Compound; Symmetry; Theory; Density [g/cm³]; Energy above competing phases [meV/atom]; Cohesive energy [eV/atom]; States at Fermi level [per eV per atom]
tetragonal Nb4Ta6NaS4; #123; DFT (r2SCAN); 9.40; 51; 6.41; 0.63